formula  symmetry  system  functional  remark  result
gaseous Hf(NHMe)4  -  name: tetrakis(methylamido)hafnium  binary-encounter-Bethe (BEB) theory on G0W0 levels//ωB97X-D3(BJ)  not checked against measurements  total electron-impact ionization cross section at 70 eV 29.0 Å²; total electron-impact ionization cross section at 100 eV 28.1 Å²; total electron-impact ionization cross section at 200 eV 22.2 Å²; total electron-impact ionization cross section at 500 eV 13.0 Å²; total electron-impact ionization cross section at 1000 eV 7.86 Å²
4-layer GaSe stack with AbbA BaaB AccA CaaC stacking  -  bottom-up stacking notation, uppercase anions  optB86b-vdW  not checked against measurements  valence band maximum relative to the vacuum above -5.420 eV; conduction band minimum relative to the vacuum above -4.295 eV
product complex of the gas-phase ligand exchange Mo((CH3)3CN)2Cl2 + AlH3 → MoH((CH3)3CN)2Cl + AlH2Cl  -  spin multiplicity 1  ωB97M-V//ωB97X-D3(BJ)  not checked against measurements  enthalpy at 298 K relative to the separated reactants -186.5 kJ/mol
wet-chemical oxidation of the Si-H bond of edge SiH-H on an H-capped Si₁₀ cluster approximating a Si(100) surface, by H2O2 with added HF, in water  -  3 extra waters included explicitly, relative to the preassociated etchant at 1 M, single-step oxidation path  PBE0-D3(BJ)/SMD//B3LYP-D4  this method missed its lab check; the change with temperature is unreliable  log10 of the Eyring rate per bond in s⁻¹ (80 °C, 1 mol/L of preassociated etchant) -6.8
(Zn, W) co-doped monoclinic Hf0.5Zr0.5O2 (P21/c) with 6.25% Zn and 6.25% W on the cation sites  -  σ = 0, single SQS configuration, Hf14Zr14Zn2W2O64  PBEsol  -  mean static permittivity (at fixed strain) 21.0; lowest principal static permittivity (at fixed strain) 17.4; middle principal static permittivity (at fixed strain) 22.1; highest principal static permittivity (at fixed strain) 23.6
α-cristobalite SiO2(101) with 4.9 single silanols per nm²  -  band of the torsion of OH bonded to Si (one mode per cell) at the reacting site after the step O-HfCl3* + NH3 → O-HfCl2(NH2)* + HCl (earlier: HfCl4 binds at O-H and loses Cl as HCl), 1.6 nm² cell  PBEsol  not checked against measurements; another conformer than in r2SCAN+rVV10; the product may have lower forms  infrared intensity (per cell, field normal to the surface) 2.0 km/mol
La2O3(0001) (hexagonal, hydroxylated, 10.0 OH/nm²)  -  band of the O-H stretch of weakly hydrogen-bonded OH bonded to three La (the lower in wavenumber of 2 such; one mode per cell) at the reacting site before the step O-HfCl3* + H2O → O-HfCl2(OH)* + HCl (earlier: HfCl4 binds at O-H and loses Cl as HCl), supercell cross-section 1.2 nm²  PBEsol  one of several forms of this termination  mean length of the stretching bonds 0.984 Å
HfSiO4  I4_1/amd, no. 141  (La(Hf) + Y(Hf)) complex, charge 0, spin 1, about C1 symmetry, nucleus: Hf with 8 O at 2.03 to 2.29 Å, 2.09 Å from the atom with the most spin  r2SCAN on HSE06 geometries  the defect's images may have set the spin's place; the isotropic part lacks core polarization  isotropic ¹⁷⁷Hf hyperfine coupling a -7.96 MHz; axial ¹⁷⁷Hf hyperfine coupling b (A∥ = a + 2b) -0.27 MHz
amorphous Ga-Zn oxide (Ga:Zn = 1:2)  -  O atom (neighbours Ga at 1.85 Å (which has 4 O), Zn at 1.94 Å (4 O), Zn at 1.94 Å (4 O), Zn at 2.32 Å (3 O); 2.58 Å from the defect) at an O vacancy holding one H (charge -1; as H on metal; the missing O was bonded to 1 Ga and 2 Zn; nearest metals Zn at 1.5 Å, Ga at 1.6 Å, Zn at 1.9 Å, Ga at 3.2 Å and Zn at 3.2 Å)  HSE06 ΔSCF on r2SCAN geometries  not checked against measurements; a learned potential made the glass; metals trap two of the electrons, and in HSE06 such forms are almost never as stable as charge +1; without the cell's charged background, about 0.2 eV higher per unit of positive charge  core-level O 1s binding-energy shift (relative to its element's mean in the defect-free film) -0.10 eV
zinc blende ZnS  -  point defect C(Zn)  r2SCAN with HSE06 band edges  a charge may not be stable; the host's gap may be too narrow  transition level above valence band (-1/-2) 3.26 eV; transition level below conduction band (-1/-2) 0.11 eV
2H-WS2 (P63/mmc) with a substitutional Hf_W density of 7.7×10²⁰ cm⁻³ (4.17% of the W sublattice)  -  layered bulk, neutral dopants in a periodic supercell, undoped r2SCAN+rVV10 lattice parameters, without SOC  HSE06 on r2SCAN+rVV10 geometries  not checked against measurements  shift of the conduction band edge on doping (aligned at the host's cores) 0.053 eV; spectral weight kept by the conduction band edge 96 %; share of the conduction band edge on Hf 0.4 %
adsorbed NH3 on Ru(10-15) bearing 0.6 preadsorbed 4-isopropyltoluene (p-cymene) molecules per nm²  -  1.69 nm² cell, cymene: p-cymene  RPBE//rev-vdW-DF2  the same calculation in rev-vdW-DF2 missed its lab check on clean surfaces; the search may have missed a lower arrangement of the layer; the clean surface's cell may differ in width  change in adsorption energy from the clean surface (positive if weaker) 0.13 eV
a-Si:H with C_H = 10 at.% (simulation cell: H12Si108)  -  reaction Si-H + CH3OH → Si-OCH3 + H2 of one molecule with one Si-H bond, for a typical Si–H bond of 1.5 Å, d(Si–H) = 1.50 Å and d(Si–Si) = 2.38, 2.39, 2.41 Å at the attacked Si, departing H coordinated to 1 Si  r2SCAN on r2SCAN+rVV10 geometries  barely checked against measurements; a learned potential made the glass; some cells of the glass have a lower form; probably about 0.2 eV too low, to judge by coupled cluster on molecules  transition-state energy (relative to the free gas and the empty glass) 2.68 eV
reaction of SiF3-OH with the H2PO4⁻ ion in water that breaks the Si-O bond  -  3 extra explicit H2O, [etchant] = 1 M, associative pathway  ωB97M-V/SMD//B3LYP-D4  this method missed its lab check  Gibbs energy barrier at 25 °C (largest rise from the reactants or any minimum reached first) 43.7 kJ/mol; log10 of the Eyring rate per bond in s⁻¹ (25 °C, 1 mol/L of etchant) 5.1; log10 of the second-order Eyring rate constant per bond in L mol⁻¹ s⁻¹ (25 °C, dilute limit) 8.6
InAlP2 (P-4m2) with Si on 12.5% of the Al sites (1.4×10²¹ cm⁻³)  -  ordered alloy, periodic array of neutral dopants, at the undoped r2SCAN lattice, no spin-orbit coupling  HSE06 on r2SCAN geometries  not checked against measurements; unreliable, as the coarse k-mesh may polarize the carriers falsely  magnetic moment per dopant 0.69 μB; magnetic moment on Si 0.04 μB; magnetic moment on Si's neighbors 0.04 μB
amorphous In-Ga-Zn oxide (In:Ga:Zn = 1:3:6)  -  H atom (of a hydroxyl; nearest O at 0.967 and 2.54 Å; its O has Zn at 2.02 Å (which has 4 O), Ga at 2.10 Å (5 O), Zn at 2.28 Å (3 O)) at interstitial H (charge -1; as a hydroxyl; nearest metals Zn at 2.3 Å, Zn at 2.5 Å, Ga at 2.6 Å, Ga at 2.6 Å and Zn at 2.7 Å)  HSE06 on r2SCAN geometries  such values missed their lab check, which had only other elements; a learned potential made the glass; it may ionize in a larger cell; metals trap two of the electrons, and in HSE06 such forms are almost never as stable as charge +1  quadrupole coupling C_Q of ²H 0.303 MHz; field-gradient asymmetry η 0.01
initially clean Cu2O(111) with 2.4 adsorbed HBr molecules per nm²  -  1.24 nm^2 surface supercell  r2SCAN+rVV10  a rebuilt layer, which a real surface needn't reach  number of broken back bonds in the cell 14
a single Sb adatom at an A step (with a square microfacet) of Zn(0001)  -  -  transition-state theory on PBEsol with r2SCAN+rVV10's prefactor  the same calculation in r2SCAN+rVV10 missed its lab check on barriers; only a scale, as the barrier is under 3 kT  rate per path of descending the step by exchange (25 °C) 1.7e+11 s⁻¹; rate per path of descending the step by exchange (100 °C) 2.8e+11 s⁻¹; rate per path of descending the step by exchange (250 °C) 5.1e+11 s⁻¹; rate per path of descending the step by exchange (400 °C) 7e+11 s⁻¹
bare Al(111) slab  -  C atom (in C2H5; bonded to 2 H and C, and to Al of the surface; one of 2 alike) of the adsorbed product of the step ZnEt* → Zn* + Et* (earlier: ZnEt2 dissociates at its bond to Et), at a coverage of 0.91/nm²  r2SCAN ΔSCF on r2SCAN+rVV10 geometries  its lab check passed, but had no case like this; the product may have lower forms  core-level C 1s binding energy (from the Fermi level, calibrated to one measured line) 283.23 eV
Si  -  (Te(Si) + F(i)) complex, charge 0, spin 1/2, about C3v symmetry, nucleus: Te with 4 Si at 2.61 to 2.90 Å, part of the defect, 2.61 Å from the atom with the most spin  HSE06  the cell is far too small for this state; sensitive to the k-mesh; the isotropic part lacks core polarization; in a test radical the isotropic part was over 25% off the all-electron value  principal ¹²⁵Te hyperfine value (smallest in size) -1659 MHz; principal ¹²⁵Te hyperfine value (middle in size) -1659 MHz; principal ¹²⁵Te hyperfine value (largest in size) -1779 MHz
reaction Rh(acac)(cod)* → Rh(cod)* + acac* on Rh(211) precovered with 11.2 B per nm²  -  1.78 nm² cell, acac: acetylacetonate, cod: 1,5-cyclooctadiene  optB88-vdW//rev-vdW-DF2  the same calculation in rev-vdW-DF2 missed its lab check on clean surfaces' barriers  energy of the transition state relative to the gas-phase reactant -2.65 eV
C on O's site with added H near the interface of amorphous HfO2 on amorphous InGa3Zn2O8  -  0.1 Å into the amorphous HfO2 from interface 1  HSE06  one site in one model; one charge is only metastable; the glass itself may hold the carrier; the passivant doesn't stay bonded at the defect; includes a wider rearrangement of the stack; its depth differs with its charge; this method missed its lab check  transition level above valence band of amorphous InGa3Zn2O8 (+7/+5) 2.90 eV; transition level above valence band of amorphous InGa3Zn2O8 (+3/+2) 3.45 eV
amorphous In-Zn oxide (In:Zn = 1:5)  -  O atom (neighbours Zn at 1.94 Å (which has 3 O), Zn at 1.98 Å (4 O), Zn at 2.05 Å (4 O), Zn at 2.25 Å (3 O); 2.91 Å from the defect) at an O vacancy (charge 0; the missing O was bonded to 1 In and 3 Zn; nearest metals Zn at 1.5 Å, Zn at 2.0 Å, Zn at 2.4 Å, In at 2.5 Å and Zn at 3.1 Å), 1 eV broadening, energy scale calibrated to ZnO's measured peak  LAK with a full core hole on r2SCAN geometries  not checked against measurements; a learned potential made the glass  peak cross-section of the O K-edge absorption (1st of 2 peaks) 0.94 Mb; peak cross-section of the O K-edge absorption (2nd of 2 peaks) 1.16 Mb
amorphous InGaZnO4 (cooled at 3 K/ps)  -  O atom (of a hydroxyl; neighbours Ga at 1.84 Å (which has 4 O), Zn at 2.02 Å (5 O); H at 0.983 Å; 0.98 Å from the defect) at interstitial H (charge +1; as a hydroxyl; nearest metals Ga at 2.4 Å, Zn at 2.5 Å, In at 2.9 Å, Zn at 3.0 Å and Ga at 3.3 Å)  LAK with a full core hole on r2SCAN geometries  such values missed their lab check; a learned potential made the glass  shift of the onset of the O K-edge absorption (relative to the same atom without the defect) 2.32 eV; shift of the centroid of the O K-edge absorption (relative to the same atom without the defect) 1.27 eV
Co(CH2CHCH2)(CO)3* → Co(CH2CHCH)(CO)3* + H* on Co/Si-terminated CoSi(100) with 2.6 preadsorbed N(CH3)2 per nm²  -  cell cross-section 1.56 nm^2  harmonic transition-state theory on optB88-vdW//rev-vdW-DF2  the same calculation in rev-vdW-DF2 missed its lab check on clean surfaces' barriers; may be too fast, as any rise to the separated fragments isn't counted  log10 of the reaction probability per collision from the gas (300 °C, if the layer doesn't block it) 0.0
a-In–Ga–Zn–O with cation ratio In:Ga:Zn = 3:1:1  -  Zn atom (bonded to 4 O at 1.95 to 2.07 Å), defect-free quenched configuration #5  HSE06 on r2SCAN geometries  such values missed their lab check; a learned potential made the glass; the sign means little, as η is near 1  quadrupole coupling C_Q of ⁶⁷Zn -18.0 MHz
Si-Si bond oxidation intermediate of SiH2(SiH3)-SiH3 (cluster model of Si) with HO2⁻ in aqueous solution  -  2 further explicit waters, etchant at 1 mol/L, multistep oxidation; at this point: with the bond whole  B3LYP-D4/C-PCM  -  Si-Si distance (bond to the leaving group) 2.374 Å
GaP  F-43m, no. 216  O dopant on the P sublattice at the Ga-core Lomer dislocation (pure edge), Burgers vector 1/2⟨110⟩, line along ⟨110⟩, glide plane (001), core structure: 5/7 ring, one defect per 15.4 Å of line  dielectric-dependent r2SCAN hybrid on r2SCAN geometries  the same calculation in r2SCAN missed its lab check in Si; includes the potential of a charged line, which depends on the cell; the crystal between the cell's cores is strongly sheared  binding energy to the dislocation (positive if they attract, charge +1) 1.94 eV
diamond (C)  -  point defect Ca(C), q = +2, 2S = 2, no scattering by free electrons or holes  r2SCAN + T-matrix and Boltzmann transport  this method missed its lab check on dopants that give free carriers; leaves out scattering by the defect's spin or reorientation; may not be converged in the phonon mesh; rough, as it's largely extrapolated to long waves; rough, as its spin state depends on the k-points  lattice thermal conductivity at 300 K (1e21 defects/cm³) 112 W/(m K)
the reactant complex of the gas-phase insertion BBr3 + SiHCl → BBr2SiHBrCl  -  singlet  ωB97M-V//ωB97X-D3(BJ)  not checked against measurements  enthalpy at 298 K relative to the separated reactants -81.7 kJ/mol
Si2Cl6* → SiCl2SiCl3* + Cl* on I-precovered, Si-terminated TaSi2(10-12) (5.2 I/nm²)  -  cell cross-section 1.53 nm^2  rev-vdW-DF2  the saddle has no imaginary mode on a rigid slab  Si-Cl distance in the transition state (breaking bond) 2.33 Å; net Bader charge on the adsorbate in the transition state -0.75 e; zero-point correction to the forward barrier -0.03 eV
elementary step *WCl5 + *Si(CH3)3 → *WCl4 + *SiCl(CH3)3 on the W(110) surface  -  -  optB88-vdW//rev-vdW-DF2  this method puts whole depositions too far uphill  reaction energy (each species adsorbed separately) 0.45 eV